Computed values

PBEsol ΔSCF on HSE06 geometries predicts that an added S atom (bonded to 1 Si at 2.04 Å; 0.4 Å into the amorphous SiO2 from the Si0.75Ge0.25/SiO2 interface at the channel's upper face) at a Si dangling bond (backed by one Ge, one O and one Si) with added S (charge -1; 0.2 Å into the Si0.75Ge0.25 from the Si0.75Ge0.25/SiO2 interface at the channel's upper face) in a stack of HfO2 with an interfacial layer of SiO2 on Si0.75Ge0.25(001) strained to match silicon (remark: atoms' shifts narrowly missed their lab check; one small model of the interface; the alloy is an ordered stand-in) has a S 2p3/2 BE referenced to the Si0.75Ge0.25 VBM (calibrated to a single experimental peak) of 159.94 eV.
harmonic transition-state theory on rev-vdW-DF2 predicts that the reaction Ni(iPr-dad)2* → Ni(iPr-dad)* + iPr-dad* on Al/Ni-terminated NiAl(110) precovered with 7.3 CH3 per nm² (1.64 nm² cell, iPr-dad: 1,4-diisopropyl-1,4-diazabutadiene) (remark: this method missed its lab check on clean surfaces' barriers; may be too fast, as any rise to the separated fragments isn't counted) has a log10 k_f(200 °C) in s⁻¹ of -8.8, a log10 k_f(300 °C) in s⁻¹ of -5.0, a log10 k_f(400 °C) in s⁻¹ of -2.3 and a base-10 logarithm of the reaction probability per incident gas molecule at 300 °C, if not blocked by the layer of -17.4.
DFT-PBEsol predicts that a 6-atom iron nucleus on the clean GaN(10-10) surface (lowest form found, unreacted with the surface) (remark: the same calculation in r2SCAN+rVV10 missed its lab check; a larger cell may hold a lower, longer shape; the flat form isn't level) has a ΔE per atom relative to bulk metal of 1.50 eV, a binding energy per atom relative to free atoms (positive = bound) of 4.15 eV and a fragmentation energy, N → 3 + 3 atoms, both fragments adsorbed of 1.51 eV.
r2SCAN ΔSCF on r2SCAN+rVV10 geometries predicts that a surface Hf atom (bonded to 4 O and 2 F, and to S of the adsorbate; 1.0 Å below the adsorbate-free surface's top heavy atom) beside intact adsorbed H2S on fluorinated (001)-oriented m-HfO2 slab with 7.6 bridge-bonded F atoms per nm² (coverage 0.95 per nm²) (remark: its lab check passed, but had no case like this; one of several forms of this termination; the surface is metastable, as it has a lower form; its calibration, in a metal, may not carry over; less sure for a transition metal in a compound) has an E_B(Hf 4f7/2) (adsorbate-free surface E_vac = 0, calibrated to one experimental line) of 22.61 eV.
r2SCAN+rVV10 + harmonic transition-state theory on rescaled r2SCAN geometries and vibrations gives helium hopping between interstitial positions in tantalum mononitride (space group P-62m) (in the slowest direction, within the (001) plane) (remark: not checked against measurements; most of the impurity would be trapped at vacancies, so a measured diffusivity would be lower) a common logarithm of the diffusion constant in m² s⁻¹ at 100 °C of -43.9, a common logarithm of the diffusion constant in m² s⁻¹ at 400 °C of -27.1, a common logarithm of the diffusion constant in m² s⁻¹ at 800 °C of -19.4, an activation energy for diffusion from the Arrhenius slope at 400 °C of 2.77 eV and a log10 of the diffusion pre-exponential factor D_0 (m²/s) at 400 °C of -6.3.
r2SCAN+rVV10 gives layered hexagonal ZnO alloyed with Be (8.33% of the cation sublattice), flat layers imposed (clamped to the wurtzite phase's (0001) plane at +1% biaxial strain, one quasi-random Zn44Be4O48 cell) (remark: not checked against measurements) a relative energy with respect to the wurtzite film of 202.1 meV per formula unit.
HSE06-D3(BJ)//r2SCAN+rVV10 with a CCSD(T) cluster correction gives the reaction O-SiH2I* + H2O2 → O-SiHI(OH)* + H2O (oxidant's insertion; following O-H* + SiH2I2 → O-SiH2I* + HI; the grafted Si is bonded to one O of the surface) on α-cristobalite SiO2(101) at a hydroxyl coverage of 4.9 nm⁻² (one OH per silanol Si) (1.63 nm² cell) (remark: not checked against measurements) an energy change on reactant adsorption (adsorbed minus separated) of -0.68 eV.
ωB97M-V/SMD//B3LYP-D4 predicts that the Si–N bond-breaking reaction of Si(NH2)F2-N(SiH3)2 (a cluster representing silicon nitride) with HF and H3PO4 in water (3 further explicit waters, etchant at 1 mol/L, its parts already together, associative path) (remark: this method missed its lab check; another of the molecules may react from a side branch more easily; rough, as its top isn't a saddle; ωB97M-V's Si-N barriers are far below those from measured etch rates) has a ΔG‡ at 25 °C (maximum rise in G from the reactants or any prior minimum) of 27.4 kJ mol⁻¹ and a log10 of the Eyring rate constant per bond (s⁻¹) at 25 °C and 1 M preassociated etchant of 8.0.
DFT (r2SCAN) predicts that an O atom (bonded to 3 Ga; 3.21 Å from the defect) at an O vacancy with one H 4.0 Å away (charge +1; as H on metal; the missing O was bonded to 3 Ga; the metals nearest to the vacant site are Ga at 1.7 Å, Ga at 2.1 Å, Ga at 2.4 Å, Ga at 3.0 Å and Ga at 3.4 Å) in amorphous Ga-Zn-O with Ga:Zn = 5:1 (remark: such values missed their lab check; a learned potential made the glass; includes a lasting rearrangement of the glass) has a ¹⁷O quadrupole coupling C_Q (eQV_zz/h) of 4.38 MHz and an asymmetry η_Q of the quadrupole coupling tensor of 0.59.
HISS gives a nitrogen dopant on an oxygen site (NO) in hexagonal lanthanum(III) oxide (net spin 0 μB at charge +5 and 1 μB at charge +4) (remark: an unsure charge correction; such values missed their lab check) a vertical luminescence energy for conduction-band electron capture, initial defect charge +5 of 2.87 eV.
DD-PBE0 on HSE06 geometries gives a vanadium dopant on a boron site in cubic boron nitride (charge 0, spin 1, about Td symmetry, nucleus: B with 4 N at 1.55 to 1.57 Å, 4.44 Å from the atom with the most spin, mean of 12 alike) an isotropic hyperfine parameter a for ¹¹B of 0.13 MHz, an axial part b of the boron-11 hyperfine tensor (where A∥ = a + 2b) of 0.27 MHz, a ¹¹B quadrupolar coupling constant C_Q of -0.10 MHz and an atomic spin population (Voronoi partitioning) of 0.000 electrons.
DFT (r2SCAN) predicts that interstitial H in non-crystalline In-Y oxide of metal ratio In:Y = 5:1 (charge -1, with H bonded to In at 1.77 Å, and 2.55 Å from the nearest O) (remark: a learned potential made the glass; this method's wavenumbers just missed their lab check) has a maximum harmonic vibrational wavenumber of H of 1652 cm^-1 and a QTAIM charge of H of -0.44 e.
r2SCAN on HSE06 geometries predicts that an yttrium dopant on a hafnium site (YHf) in HZO (space group Pc) (polar orthorhombic phase, Hf and Zr in alternate (001) planes, charge 0, spin 1/2, about C1 symmetry, nucleus: Y with 7 O at 2.15 to 2.43 Å, part of the defect, 4.66 Å from the atom with the most spin) (remark: a lower, rearranged state exists; the defect's images may have set the spin's place) has an atomic spin population (Voronoi partitioning) of 0.003 electrons.
optB86b-vdW on r2SCAN geometries gives vacancy-mediated beryllium diffusion in OsAl (space group Pm-3m) (on Al's site, paired with a vacancy of Al) (remark: the same calculation in r2SCAN missed its lab check; an upper bound) an activation energy for diffusion with a frozen-in vacancy concentration of 3.34 eV.
HSE06 ΔSCF predicts that an O atom (bonded to 2 Si at 1.64 Å with an angle of 151°; 1.6 Å from the defect's centre; at the Si0.5Ge0.5/SiO2 interface at the channel's lower face) at a Si dangling bond (backed by one Ge, one O and one Si) (charge 0; spin moment 1 μB; 0.4 Å into the Si0.5Ge0.5 from the Si0.5Ge0.5/SiO2 interface at the channel's lower face) in a stack of HfO2 with an interfacial layer of SiO2 on Si0.5Ge0.5(001) strained to match silicon (remark: atoms' shifts narrowly missed their lab check; one small model of the interface; the alloy is an ordered stand-in; the mean of any spin-split line) has a shift in the oxygen 1s binding energy from its average in the interior of the amorphous SiO2 on the channel's upper face in the structure without the defect of -1.38 eV.
rev-vdW-DF2 gives gaseous Lu(C10H10F7O2)3(bipy) (C10H10F7O2 has SMILES CC(C)(C)C(=O)C=C([O-])C(F)(F)C(F)(F)C(F)(F)F) (from the crystal with space group P21/c, 4 formula units per primitive cell, hypothetical packing copied from the Dy analogue) a permanent electric dipole moment (μ) of 8.70 D, a mean distance between bonded lutetium and oxygen atoms of 2.256 angstrom and a mean distance between bonded lutetium and nitrogen atoms of 2.483 angstrom.